Calculated properties

We ran r²SCAN on Np$_{3}$O$_{8}$Pu (#221) and found that its calculated E$_{gap}$ is 0.18 eV.
When Al$_{2}$Ta$_{2}$Ti (#127) is calculated with r²SCAN, the reflectivity at 450 nm is 47 %, the reflectivity at 550 nm is 45 %, the reflectivity at 633 nm is 45 % and the reflectivity at 650 nm is 46 %.
We ran r2SCAN+rVV10 on Br$_{6}$ClCs$_{2}$Sb (#225) and found that its mean Bader charge on cesium atoms is 0.89 e, its mean Bader charge on antimony atoms is 1.63 e, its mean Bader charge on bromine atoms is -0.49 e and its mean Bader charge on chlorine atoms is -0.48 e.
When Fe$_{5}$P$_{3}$Zr (#62) is calculated with r²SCAN, the partial DOS of Zr 4d states at E$_{F}$ per eV and Zr atom is 0.39, the partial DOS of Fe 3d states at E$_{F}$ per eV and Fe atom is 0.58 and the partial DOS of P 3p states at E$_{F}$ per eV and P atom is 0.069.
We ran HSE on Rb2NaRhBr6 (P-3m1) and found that its calculated E$_{gap}$ is 2.95 eV.
When MnTcO4F (C2/m) is calculated with r2SCAN+U, the principal EFG component V$_{zz}$ at the Mn site is 3.01 ×10²¹ V/m², the Mn quadrupolar asymmetry parameter η$_{Q}$ is 0.82, the magnitude of the Mn quadrupole coupling constant is 24.0 MHz, the highest-frequency Mn NQR line is 6.54 MHz, the principal EFG component V$_{zz}$ at the Tc site is -0.76 ×10²¹ V/m² and the Tc quadrupolar asymmetry parameter η$_{Q}$ is 0.82.
We ran r²SCAN on Cr2NiRu (P4/mmm) and found that its net spin moment is 0.00 μ_B/atom.
We ran r2SCAN+rVV10 on GdSbO2Br2 (P4mm) and found that its modulus of the Gd atomic spin moment with SO coupling is 6.83 μB.
We ran r²SCAN on Ge$_{6}$Hf$_{4}$Mn$_{7}$ (#229) and found that its magnetization is 0.58 T and its spin polarisation P(E$_{F}$) is 4 %.
When CdI$_{6}$RbSb (#149) is calculated with r2SCAN+rVV10, the principal EFG component V$_{zz}$ at the Rb site is -1.08 ×10²¹ V/m², the Rb quadrupolar asymmetry parameter η$_{Q}$ is 0.00, the magnitude of the Rb quadrupole coupling constant is 3.49 MHz, the highest-frequency Rb NQR line is 1.74 MHz, the principal EFG component V$_{zz}$ at the Cd site is -0.40 ×10²¹ V/m² and the Cd quadrupolar asymmetry parameter η$_{Q}$ is 0.00.
We ran r²SCAN on Cr$_{2}$CsO$_{8}$Pr (#164) and found that its atomic volume is 20.9 A^3/atom.
When Li4Tb3ErS8 (R-3m) is calculated with HSE (remark: 4f levels left out), the calculated E$_{gap}$ is 2.81 eV.
We ran r2SCAN+rVV10 on C$_{14}$H$_{10}$CuN$_{2}$O$_{11}$Sr (#2) and found that its Sr–O nearest-neighbor distance is 2.48 Å.
When F$_{3}$O$_{3}$V$_{2}$ (#8) is calculated with r2SCAN+U+rVV10, the average Bader volume per V atom is 6.7 Å^3, the average Bader volume per O atom is 13.3 Å^3 and the average Bader volume per F atom is 12.9 Å^3.
We ran r2SCAN+rVV10 on AsBaCdPSr (#36) and found that its atomic volume is 29.2 A^3/atom.
We ran r2SCAN+rVV10 shifted to the HSE06 gap on RbTl2F3 (Pmc21) and found that its direct-transition absorption onset at α = 1 × 10⁴ cm⁻¹ is 3.80 eV, its calculated optical absorption onset relative to E$_{g}$ is 0.62 eV, its direct-transition absorption onset at α = 10 × 10⁴ cm⁻¹ is 4.22 eV, its α$_{dir}$(589 nm) is 0.00 per μm and its ideal PCE at 0.5 μm absorber thickness (direct transitions only) is 0.8 %.